Calculated properties

| Crystal | Space group | Functional | Remark | ΔE<sub>mix</sub> vs. P63/mmc Sc<sub>2</sub>Pb and P63/mmc Mn<sub>2</sub>Pb [meV atom⁻¹] |
|---|---|---|---|---|
| Pb<sub>2</sub>MnSc<sub>3</sub> | #164 | DFT-LDA | doubtful: it includes the strain energy of another functional's geometry | -25.76 |